Calculated properties

According to HSE06, the (11$\bar{2}$0) surface plane of hexagonal AsGaHf$_4$N$_2$ (P$\bar{6}$m2) (8.2 Å thick film) (remark: doubtful: it includes the strain energy of another functional's geometry) has a surface energy γ of 1.86 J/m².
According to PET-MAD-S 1.6+D3(BJ) (machine-learned potential), the (010) surface of Ag2HgGeSSe3 (Cm) (8.3 Å film) has a surface energy γ of 0.43 J/m².
At the r2SCAN+rVV10 level, the (001) surface plane of orthorhombic Ba$_2$PbF$_6$ (barium lead fluoride) (Immm) (12.8 Å thick film) shows a surface energy γ of 0.61 J/m².
At the PBEsol level, the (11-20) surface of GdZnPO (R-3m) (5.8 Å film) shows a surface energy γ of 1.07 J/m².
At the HSE06 level, the (001) surface plane of monoclinic Pb$_4$S$_3$Se (P2$_1$/m) (11.9 Å thick film) shows a surface energy γ of 0.11 J/m².
At the optPBE-vdW level, the (001) surface plane of monoclinic O$_3$SiV (C2/c) (9.9 Å thick film) (remark: not the ground state; doubtful: it includes the strain energy of another functional's geometry) shows a surface energy γ of 1.10 J/m².
At the WC level, the (110) surface plane of tetragonal intermetallic TaCo$_4$Al$_5$ (P4/mmm) (6.0 Å thick film) (remark: doubtful: it includes the strain energy of another functional's geometry) shows a surface energy γ of 2.51 J/m².
According to r2SCAN+D3(BJ)-ATM, the (110) surface plane of monoclinic Sr$_2$Sn$_3$O$_8$ (strontium tin oxide) (C2/m) (11.1 Å thick film) (remark: doubtful: it includes the strain energy of another functional's geometry) has a surface energy γ of 1.20 J/m².